| Compound | Symmetry | System | Method | Remark | Cross-section at the first peak of the N K edge by the Bethe-Salpeter equation [Mb] |
|---|---|---|---|---|---|
| GaAlN2 | Pna21 | element: N, site: N2 | the Bethe-Salpeter equation for an X-ray absorption spectrum (on r2SCAN's bands) | - | 2.57 |
| (C2H10N2)Br2 | No. 12 | - | the Bethe-Salpeter equation for an X-ray absorption spectrum (on r2SCAN's bands) | - | 8.16 |
| rhombohedral LaWN3 | - | - | the Bethe-Salpeter equation for an X-ray absorption spectrum (on r2SCAN's bands) | - | 1.83 |
| SrWN3 | No. 1 | - | the Bethe-Salpeter equation for an X-ray absorption spectrum (on r2SCAN's bands) | at one of N's 6 sites | 1.77 |
| SiNCl | No. 29 | - | the Bethe-Salpeter equation for an X-ray absorption spectrum (on r2SCAN's bands) | - | 4.11 |